We ran PBEsol on Mg4HfSiO8 in F-43m and found that its ΔHf is -2.96 eV/atom.
When NaMgBi in P4/nmm is calculated with PBEsol, the ΔHf is -0.41 eV/atom.
We ran r²SCAN+rVV10 on ZrTaNbSi₆ in P2 (remark: doubtful: it includes the strain energy of another functional's geometry) and found that its ΔHf is -0.52 eV/atom.
We ran PET-MAD-S 1.6 (machine-learned potential) on KScMg₂F₈ in Cm and found that its ΔHf is -3.77 eV/atom.
When Mg2SnSiO6 in Cc is calculated with MACE-MPA-0 (machine-learned potential), the ΔHf is -2.50 eV/atom.
When CSiO₄ in P2₁ is calculated with PBE, the ΔHf is -1.77 eV/atom.
We ran PET-MAD-S 1.6 (machine-learned potential) on Pd₂CuBi in P6̄m2 and found that its ΔHf is 0.00 eV/atom.
When Co₄NiSi₁₀ in I4/m is calculated with MACE-MPA-0 (machine-learned potential), the ΔHf is -0.48 eV/atom.
We ran PBEsol on CsRbFe4As4 in Cmmm (remark: doubtful: it includes the strain energy of another functional's geometry) and found that its ΔHf is -0.29 eV/atom.
We ran PET-OMat-S (machine-learned potential) on ScInAlN₃ in I4mm and found that its ΔHf is -0.83 eV/atom.
We ran LDA on LaBiAl₂O₆ in P4/mmm and found that its ΔHf is -3.05 eV/atom.
When a 2D slab of NbWMoS₆ is calculated with vdW-DF-C09, the ΔHf is -1.11 eV/atom.
We ran PBE+U on ReMn₂AlO₆ in R3 and found that its ΔHf is -2.27 eV/atom.
We ran LDA on SnSi4C5 in I-4m2 (remark: doubtful: it includes the strain energy of another functional's geometry) and found that its ΔHf is 0.01 eV/atom.
When HfW in R3̄m is calculated with r²SCAN, the ΔHf is 0.47 eV/atom.
We ran r²SCAN on Zr3TiPt4Si4 in Pm and found that its ΔHf is -1.19 eV/atom.